Computed values

crystal  space group  method  theoretical minimum direct band gap [eV]  theoretical band gap in the presence of spin-orbit coupling [eV]  D<sub>calc</sub> [g/cc]  energy above the convex hull of competing phases [meV/atom]
YZr<sub>2</sub>Pt<sub>2</sub>AuSb<sub>4</sub>  Cc  HSEsol  1.09  0.82  10.51  57